Compound  Space group  Functional  Remark  Result
inverse spinel MgIn₂O₄  Imma, #74  r²SCAN  without LO-TO splitting  highest zone-center phonon frequency 666 cm-1
ErAsSe  P4/nmm, #129  r2SCAN+rVV10  4f moments left out  net magnetic moment 0.00 μB/atom